Simulation summary

Calculations on Y4AuGa12 (space group Im-3m) with ab initio molecular dynamics (r2SCAN, at a learned potential's melting point) yield a mean atomic volume of the crystal at the computed melting point from first-principles molecular dynamics of 20.04 A^3/atom.

With ab initio molecular dynamics (r2SCAN, at a learned potential's melting point), we obtain for BaNiGe3 (space group I4mm) a mean atomic volume of the crystal at the computed melting point from first-principles molecular dynamics of 21.23 A^3/atom.

Calculations on Hf2Zn (space group I4/mmm) with ab initio molecular dynamics (r2SCAN, at a learned potential's melting point) yield a mean atomic volume of the crystal at the computed melting point from first-principles molecular dynamics of 20.36 A^3/atom.

With ab initio molecular dynamics (r2SCAN, at a learned potential's melting point), we obtain for Zr2TcIn (space group Fm-3m) (temperature: melting, phases: both) a mean atomic volume of the crystal at the computed melting point from first-principles molecular dynamics of 20.52 A^3/atom.

Calculations on La3BeSi3 (space group Imm2) with ab initio molecular dynamics (r2SCAN, at a learned potential's melting point) yield a mean atomic volume of the crystal at the computed melting point from first-principles molecular dynamics of 24.97 A^3/atom.

Calculations on CaMgAl (space group Imma) with ab initio molecular dynamics (r2SCAN+rVV10, at a learned potential's melting point) yield a mean atomic volume of the crystal at the computed melting point from first-principles molecular dynamics of 25.46 A^3/atom.